DFT results

With r2SCAN meta-GGA, we obtain for ZnRh2O4 (Fd-3m, no. 227) a shear modulus of elasticity of 63 GPa and a Young's modulus of 171 GPa.